{"formula": "K3Mg3Al5Ir4O24", "sg": "P312", "xc": "r2SCAN+rVV10", "atomic volume [Å³ per atom]": 14}
{"formula": "MnP-type iron arsenide", "sg": "Pnma", "case": "j: 1.2, double counting: fixed, bands: pbesol, kelvin: 600", "xc": "PBEsol+DMFT at 600 K with J = 1.2 eV and a fixed double counting", "proportion of states on the magnetic ions at the poorer edge of the DMFT band gap, defined as 0 if the gap is absent or set by a broad band [%]": 0.00}
{"formula": "CsEu2F7", "sg": "Cmmm", "xc": "r2SCAN+rVV10", "remark": "the magnetic order is undecided", "magnetic moment [μB/atom]": 0.0}
{"formula": "MnHfN2", "sg": "I41/amd", "xc": "DFT-r2SCAN", "atomic volume [Å³ per atom]": 11}
{"formula": "MgSn2Sb2", "sg": "R-3m", "xc": "r2SCAN+rVV10", "ΔEf [eV/atom]": -0.1}
{"formula": "InS", "sg": "R-3m", "xc": "r2SCAN+rVV10", "ΔEf [eV/atom]": -0.6, "lab value": "InS (Pnnm): formation enthalpy = -138.1 kJ/mol (298.15 K)"}
{"formula": "Cu3Al2CrO6", "sg": "C2/m", "xc": "r2SCAN+U", "atomic volume [Å³ per atom]": 10}
{"formula": "LaFeGeSi", "sg": "Cmcm", "case": "(150) surface", "xc": "DFT-r2SCAN", "electron work function [eV]": 3.6}
{"formula": "NaCo2F6", "sg": "P312", "xc": "r2SCAN+U", "atomic volume [Å³ per atom]": 13}
{"formula": "ThNi2Ir3", "sg": "P6/mmm", "xc": "DFT-r2SCAN", "ΔEf [eV/atom]": -0.6}
{"formula": "Ni6ZnSn", "sg": "P-6m2", "xc": "the RPA on formation and cohesion (on r2SCAN's orbitals)", "RPA atomization energy per atom [eV/atom]": 3.90}
{"formula": "Sc2GeSe4", "sg": "Fd-3m", "xc": "G0W0@HSE06", "minimum direct G0W0 band gap (HSE06 starting point) [eV]": 1.51, "G0W0 offset of the lowest direct gap above the band gap (HSE06 starting point) [eV]": 0.05}
{"formula": "spinel Lu2MgSe4(311) surface", "xc": "DFT-r2SCAN", "surface energy γ [J/m^2]": 0.7}
{"formula": "Y3Fe2Si3", "sg": "Cmcm", "xc": "DFT-r2SCAN", "ΔEf [eV/atom]": -0.6}
{"formula": "V3Mn3Fe4Si2C2", "sg": "F-43m", "xc": "DFT-r2SCAN", "largest local moment [μ_B]": 2.21, "saturation magnetization [T]": 0.89, "absolute DOS spin polarization at EF [%]": 41, "energy by which FM order is favored over the best competing order [meV per magnetic atom]": 10}
{"formula": "Cu2ZnMn(AsO4)2", "sg": "C2/m", "xc": "r2SCAN+U", "mass per unit volume [g/cm3]": 5.47, "energy above the lowest-energy combination of other phases [meV per atom]": 34}
{"formula": "Mo3O5", "sg": "C2/c", "xc": "r2SCAN+U", "mass per unit volume [g/cm3]": 6.47, "energy above the lowest-energy combination of other phases [meV per atom]": 43, "DOS at the Fermi level [per eV per atom]": 0.04}
{"formula": "TiW6O2N10", "sg": "C2/m", "xc": "DFT-HSE06", "atomic volume [Å³ per atom]": 10}
{"formula": "YAu3O6", "sg": "Pmmn", "xc": "PET-MAD, harmonic, on a structure that the potential relaxed and DFT didn't", "wavenumber of the lowest-lying q = 0 optical phonon computed with an ML potential (negative for an unstable mode) [1/cm]": 38, "highest Γ-point phonon frequency without LO-TO splitting (machine-learning potential) [1/cm]": 693, "lowest cell-doubling zone-boundary phonon frequency (MLIP, imaginary modes shown as negative) [1/cm]": 23, "largest imaginary phonon frequency from a machine-learning potential (given as negative, 0 if none) [1/cm]": 0, "highest phonon frequency from a machine-learned interatomic potential [1/cm]": 695, "average phonon frequency from a machine-learning interatomic potential [1/cm]": 343}
{"formula": "CuCoB2O5", "sg": "P21/c", "xc": "r2SCAN+U", "theoretical VBM–CBM gap [eV]": 1.6}
{"formula": "hexagonal BaTcO3", "xc": "DFT-r2SCAN", "ΔEf [eV/atom]": -2.4}
{"formula": "MgBeS2", "sg": "Pna21", "xc": "r2SCAN+rVV10", "mass per unit volume [g/cm3]": 2.24, "energy above the lowest-energy combination of other phases [meV per atom]": 68, "cohesion energy [eV/atom]": 4.36}
{"formula": "Fe4Ru7PdSn4", "sg": "P-43m", "xc": "DFT-r2SCAN", "atomic volume [Å³ per atom]": 15}
{"formula": "CaMnSi2O6", "sg": "C2/c", "xc": "r2SCAN+U", "shear modulus [GPa]": 58, "Young's modulus [GPa]": 147}